According to r²SCAN, a monoclinic Pd$_{6}$Cu$_{2}$Ge(001) slab [#12] (15.4 Å thin film) has a vacuum work function of 4.41 eV. According to HSE06, a tetragonal Sr$_{4}$ZnIn(110) slab [#123] (8.4 Å thin film) has a vacuum work function of 2.83 eV. At the rev-vdW-DF2 level, the (11-20) surface of La2RhAs2 [P63/mmc] (6.4 Å film) shows a vacuum work function of 3.61 eV. At the r²SCAN level, an orthorhombic YIrGe(110) slab [#62] (5.4 Å thin film) shows a vacuum work function of 3.60 eV. At the HISS level, a tetragonal Fe$_{2}$PtPd(110) slab [#123] (7.6 Å thin film) (remark: doubtful: the run may have ended in a false, metastable or unconverged electronic or spin state) shows a vacuum work function of 4.57 eV. According to MS-PBEl, the (110) surface of Hf2ZnIn [P4/mmm] (6.4 Å film) has a vacuum work function of 3.75 eV. According to GGA-PBEsol, a tetragonal ordered W$_{0.1}$Mo$_{0.9}$(110) slab [#123] (8.9 Å thin film) has a vacuum work function of 4.69 eV. According to GGA-PBEsol, a tetragonal Cu$_{3}$SbTe$_{4}$(100) slab [#121] (6.0 Å thin film) has a vacuum work function of 4.94 eV.